First-principles data

Compound	Space group	System	Theory	Remark	Result
CsKSe	F-43m	-	revTPSS	doubtful	hole effective mass (harmonic mean over directions) 2.165 m0
mercurous sulphate (Hg2SO4)	P2/c	-	rev-vdW-DF2	-	hole effective mass (harmonic mean over directions) 0.498 m0
rock-salt sodium fluoride	Fm-3m	-	vdW-DF-cx	doubtful	hole effective mass (harmonic mean over directions) 2.622 m0
ordered In0.5Ga0.5S0.5Se0.5	R3m	sheet, thickness of 3 layers	rSCAN	doubtful	hole effective mass (harmonic mean over directions) 3.629 m0
ordered KI0.5Br0.25Cl0.25	I4/mmm	-	PBEsol	-	hole effective mass (harmonic mean over directions) 0.684 m0; polycrystalline shear modulus in the Voigt-Reuss-Hill approximation 8.45 GPa; Hill-averaged Young's modulus 21.68 GPa; largest normal-mode wavenumber at the simulation cell's Brillouin-zone center 132.9 cm^-1; polycrystalline Poisson's ratio ν (Hill average) 0.282; isotropic aggregate V_P 2.925 km s⁻¹
YLuSe2F2	R-3m	-	PBE	-	hole effective mass (harmonic mean over directions) 0.416 m0; polycrystalline shear modulus in the Voigt-Reuss-Hill approximation 30.80 GPa; Hill-averaged Young's modulus 80.32 GPa; elastic stiffness constant C11 121.6 GPa; elastic stiffness constant C12 43.25 GPa
ordered ScTa0.5Nb0.5O4	P2	-	PBEsol	doubtful	hole effective mass (harmonic mean over directions) 2.671 m0
hafnium germanate (HfGeO4)	Cmmm	-	PBE+U	-	hole effective mass (harmonic mean over directions) 1.773 m0
Hg3Mg3Se4S2	Cm	-	PBEsol	-	hole effective mass (harmonic mean over directions) 0.177 m0; mixing energy relative to HgMgS2 and HgMgSe2 in the P3m1 structure 1.596 meV/atom
H4SnN2F2	C2/m	sheet, 2 layers	r2SCAN+D3(BJ)	doubtful	hole effective mass (harmonic mean over directions) 0.854 m0
ordered SrHf0.5Zr0.5O3	I4/m	-	PBEsol	doubtful	hole effective mass (harmonic mean over directions) 2.304 m0
ordered Sc0.5In2.5YN4	Pm	-	mBJ	doubtful	hole effective mass (harmonic mean over directions) 0.680 m0
Sr2LaRuO6	R-3	-	PBEsol	doubtful: the gap is so narrow that the bands may be inverted	hole effective mass (harmonic mean over directions) 3.456 m0
ordered Sr0.5Ca0.5MgO4	P-1	-	PBEsol	-	hole effective mass (harmonic mean over directions) 1.354 m0; polycrystalline shear modulus in the Voigt-Reuss-Hill approximation 37.80 GPa; Hill-averaged Young's modulus 101.7 GPa; largest normal-mode wavenumber at the simulation cell's Brillouin-zone center 911.7 cm^-1; mixing energy relative to CaMgO4 and SrMgO4 in the P21/c structure 3.119 meV/atom; polycrystalline Poisson's ratio ν (Hill average) 0.345
BiSbAs2O10	P-1	-	BLYP	-	hole effective mass (harmonic mean over directions) 2.543 m0
NiV2O6	C2/m	-	rev-vdW-DF2	doubtful	hole effective mass (harmonic mean over directions) 3.889 m0
InGaS3	R32	-	PBE	-	hole effective mass (harmonic mean over directions) 0.639 m0
In3GaS4	Pm	-	PBEsol	-	hole effective mass (harmonic mean over directions) 0.406 m0; polycrystalline shear modulus in the Voigt-Reuss-Hill approximation 22.16 GPa; Hill-averaged Young's modulus 54.59 GPa; largest normal-mode wavenumber at the simulation cell's Brillouin-zone center 337.9 cm^-1; mixing energy relative to InS and GaS in the Pnnm structure 9.320 meV/atom; polycrystalline Poisson's ratio ν (Hill average) 0.232
2H-WSSe	-	sheet, thickness of 2 layers	PBE+D3(BJ)	-	hole effective mass (harmonic mean over directions) 1.069 m0
ordered Al0.5Ga0.5Sb	Cm	-	PBE+D3(BJ)	-	hole effective mass (harmonic mean over directions) 0.095 m0
GeSb2Te4	R3m	sheet, 1 layer	rev-vdW-DF2	-	hole effective mass (harmonic mean over directions) 0.321 m0
InGa2N3	Cmc21	-	PBE	-	hole effective mass (harmonic mean over directions) 0.322 m0
PbGe4C5	R3m	-	GFN1-xTB (tight binding)	-	hole effective mass (harmonic mean over directions) 0.770 m0
CaFCl	P3m1	sheet, 1 layer	rVV10	-	hole effective mass (harmonic mean over directions) 1.459 m0